We ran r2SCAN+rVV10 on a WSe<sub>2</sub> 6-layer with stacking sequence AbA/BcB/AbA/CaC/BcB/CaC (stacking sequence read from the bottom up, capital letters denote anions) (remark: not checked against measurements) and found that its proportion of the conduction-band-edge state localised in layer 5 from the bottom is 38 % and its proportion of the conduction-band-edge state localised in layer 6 from the bottom is 13 %.